DFT results

We ran PBEsol on Rb₂HgTe in #225 (remark: doubtful) and found that its electron effective mass is 0.37 m0.
When CdZrN₂ in #166 is calculated with AM05, the electron effective mass is 0.82 m0.